{"compound": "monoclinic XeC2O4F2", "space_group": "C2/m", "method": "SCAN+rVV10", "cell volume per atom [Å^3/atom]": 16.1}
{"compound": "orthorhombic Sc2FeSi2", "space_group": "Immm", "method": "SevenNet-0 (machine-learned potential)", "cell volume per atom [Å^3/atom]": 16.3}